{"compound": "wurtzite InP", "lab value": "InP (F-43m): formation enthalpy -88.7 kJ/mol (298 K)", "method": "DFT-PBE", "formation energy from the elements [eV per atom]": -0.23}
{"compound": "KHg2", "space_group": "Imma", "system": "Sr incorporated on the K sublattice, sublattice concentration 1/8", "method": "optB88-vdW", "N(E) within ~0.4 eV of E_F [states/eV per atom]": 0.441}